DFT results

When Pca2₁ ZrO2 with 6.25% Sc on cation sites, compensated by vacancies on 1.56% of O sites ((111) thin film under +2% epitaxial strain, equal biaxial, one Zr30Sc2O63 SQS supercell, single-domain, Cartesian 1 along the longest lattice vector of the polar cell, 3 along +P with fluorite as the zero of polarization) is calculated with r²SCAN+rVV10 (remark: not checked against measurements), the piezoelectric charge constant d33,f of a clamped film, perpendicular to the film plane is 1.16 pm/V.